Simulation summary

DFT (r2SCAN) predicts that the (0001) surface of LiGa2 (space group P63/mmc) has a work function of 3.2 eV.

DFT (r2SCAN) gives Ca6Mg(CO3)7 (space group R-3) a volume of 12 Å³/atom.

DFT (r2SCAN) gives vanadium molybdenum nitride (VMoN$_2$) (space group P$\bar{6}$m2) a resistivity at 300 K of a square wire 8 nm wide in r2SCAN of 17.4 μΩ cm.

HSE06 with spin-orbit coupling where it matters, at 300 K predicts that rhombohedral arsenic telluride has a density-of-states mass of the electrons in HSE06 of 0.37 mₑ.

r²SCAN+U gives cobalt manganese indium oxide (CoMnIn$_2$O$_6$) (space group R3) a volume of 11 Å³/atom.

DFT (r2SCAN) gives Cu$_3$GeSe$_4$ (space group I$\bar{4}$2m) a logarithmic mean energy of the phonons that couple in r2SCAN of 12.0 meV and a product of λ and the phonons' mean square energy of 73 meV².

HSEsol gives titanium platinum silicide (TiPtSi) (space group F$\bar{4}$3m) a volume of 16 Å³/atom.

DFT (r2SCAN) predicts that calcium magnesium tin phosphide (Ca$_2$Mg$_6$SnP$_6$) (space group R$\bar{3}$) has a magnetic moment of 0.0 μB/atom.

Boltzmann equation in r²SCAN+rVV10 gives GeSi$_5$ (space group P$\bar{3}$m1) a share of the lattice thermal conductivity that is tunnelling between modes at 300 K by the Boltzmann equation in r2SCAN of 0.00 %, a ratio of the best direction's lattice thermal conductivity to the worst's at 300 K by the Boltzmann equation in r2SCAN of 2.02, a lattice thermal conductivity in its worst direction at 300 K by the Boltzmann equation in r2SCAN of 41.65 W/(m K), a mean width of the phonons, as a share of their frequency, at 300 K by the Boltzmann equation in r2SCAN of 0.30 % and a mean lattice thermal conductivity in r2SCAN with dispersion forces at 300 K of 69.9 W/(m K).

strained cells' levels (r²SCAN, without spin-orbit coupling) gives CdP$_2$ (cadmium diphosphide) (space group Pna2$_1$) an electrons' deformation potential of 0.9 eV.

DFT (r2SCAN) gives a (100) slab of iron aluminum sulfide (Fe$_9$Al$_3$S$_{16}$) (space group P$\bar{4}$m2) a surface energy of 0.6 J/m2.

r²SCAN+rVV10 gives Ag2HgAl2 (space group I4/mmm) a formation energy of 0.0 eV/atom.

r²SCAN, at 300 K with vibrations predicts that CoZn$_3$ intermetallic (space group P6$_3$/mmc) has a volume at 300 K with vibrations by r2SCAN of 13.03 Å³ per atom.

r²SCAN, of the electrons alone, at long wavelengths predicts that Zr3SiO8 (space group I-42m) has a birefringence of 0.069 and a refractive index of 2.149.

r²SCAN+U predicts that CrNbO$_4$ (chromium niobate) (space group P$\bar{4}$2$_1$m) has a formation energy of -2.8 eV/atom.

DFT (r2SCAN) gives yttrium palladium boride (YPd$_3$B) (space group Pm$\bar{3}$m) a density of 8.81 g/cm³, an energy above competing phases of 150 meV/atom, a cohesive energy of 5.15 eV/atom and a states at Fermi level of 0.47 per eV per atom.

r²SCAN+rVV10, with independent particles gives MgRhBi intermetallic (space group Ima2) a film's extinction coefficient k at 193 nm of 2.03, a film's refractive index n at 193 nm of 1.40 and a thickness for an optical density of 3 at 193 nm of 54 nm.

DFT (r2SCAN) gives Zn$_4$Ga$_2$As$_3$I$_5$ (space group Pmm2) a bulk modulus of 33 GPa.

r²SCAN+rVV10 predicts that potassium manganese vanadium oxide (K$_2$MnV$_2$O$_7$) (space group C2/c) has a free path beyond which half of the heat is carried at 300 K by the Boltzmann equation in r2SCAN of 3.2 nm and a share of the heat-carrying phonons' scattering that is by four-phonon collisions at 300 K by the Boltzmann equation in r2SCAN of 29.4 %.

DFT (r2SCAN) gives Mn$_3$Pt intermetallic (space group P6$_3$/mmc) a largest atomic moment of 3.95 μB, a magnetisation of 0.73 T, a size of the spin polarisation at Fermi level of 22 % and a lead of parallel spins over the best other order of -209 meV per magnetic atom. As measured, Mn3Pt (Cu3Au type, Pm-3m) has an ordered moment of 3 μB (for Mn, 77 K, atomically ordered).

DFT (r2SCAN) gives a (10$\bar{1}$1) slab of LuBO$_3$ (lutetium borate) (space group P6$_3$/m) an ionization potential of 5.8 eV.

DFT (r2SCAN) predicts that ZnGaAlGeN$_4$ (210) (space group Pc) has a surface energy of 2.0 J/m2.

DFT (r2SCAN) gives Y$_2$GaSiI$_2$ (space group P3m1) a density of 5.07 g/cm³, an energy above competing phases of 9 meV/atom, a cohesive energy of 4.22 eV/atom and a states at Fermi level of 0.20 per eV per atom.

DFT (r2SCAN) predicts that the Al2HfSc3Tc2 (321) surface (space group Pn-3m) has a surface energy of 2.0 J/m2.

r²SCAN, for one domain at 0 K gives Hf$_2$TiGeO$_8$ (space group I$\bar{4}$) a size of the longitudinal piezoelectric coefficient d along c of 0.0 pC/N.

DFT (r2SCAN) gives the (10-11) surface of TiRuGe (space group P-62m) a surface energy of 1.8 J/m2.

r²SCAN+U predicts that CdMnAlF7 (space group P21/m) has a magnetic moment of 0.0 μB/atom.

DFT (r2SCAN) predicts that ThS (thorium monosulfide) (space group P6$_3$/mmc) has a depth of absorption at 30.4 nm by TDDFT of 31.4 nm, a depth of absorption at 58.4 nm by TDDFT of 8.4 nm, a reflectance at 30.4 nm by TDDFT of 1.4 % and a reflectance at 58.4 nm by TDDFT of 12.6 %.

r²SCAN+rVV10 gives Sc$_2$GaAl$_5$ intermetallic (space group P4/mmm) a volume of 17 Å³/atom.

DFT (r2SCAN) gives a (010) slab of PtZn$_4$ intermetallic (space group Cmcm) a surface energy of 1.2 J/m2.

r²SCAN0 gives CsAlO$_2$ (cesium aluminate) (space group P2/m) (remark: without LO-TO splitting) a highest zone-center phonon of 947 cm-1.

DFT (r2SCAN) gives Li3La3Bi4 (space group I-43d) a bulk modulus of 44 GPa.